CrB-type YGe; derived from the RPA on formation and cohesion (on PBEsol's orbitals); RPA heat of formation per unit mass 1.146 kJ/g
CsCl-type FeSi; derived from the RPA on formation and cohesion (on PBEsol's orbitals); RPA heat of formation per unit mass 0.649 kJ/g
YNi$_{2}$Si$_{2}$ (I4/mmm, No. 139); derived from the RPA on formation and cohesion (on PBEsol's orbitals); RPA heat of formation per unit mass 1.506 kJ/g
ZrNbB4 (P6/mmm); derived from the RPA on formation and cohesion (on PBEsol's orbitals); RPA heat of formation per unit mass 2.327 kJ/g
B20 RhSi; derived from the RPA on formation and cohesion (on PBEsol's orbitals); RPA heat of formation per unit mass 1.115 kJ/g